DFT results

PET-OMat-S (machine-learned potential) gives tetragonal HfNi₆Sn in P4/mmm, no. 123 a volume of 12.9 Å³/atom.
GAM gives orthorhombic MgSe₃TeZn₃ in Amm2, no. 38 ((001)-plane biaxial strain: -1.5%) a volume of 26.7 Å³/atom.